monoclinic Tl$_{2}$Na$_{8}$ClF$_{7}$Br$_{2}$ (Pm, monoclinic) | HSE06@PBE | theoretical band gap: 1.61 eV
triclinic AuRbI$_{2}$Br (P$\bar{1}$, triclinic) | MS2 | mean electron effective mass: 0.12 m_e
TaW2Mo2C5 (P3m1), neutral W vacancy (site 1 of 2), 40-atom cell, from the pure elements | PBEsol | formation energy: 6.37 eV
GeSi7C4 (P3m1), neutral Si vacancy (site 6 of 7), 36-atom cell | PBE | density of states within about 0.4 eV of the Fermi level: 0.153 states/eV per atom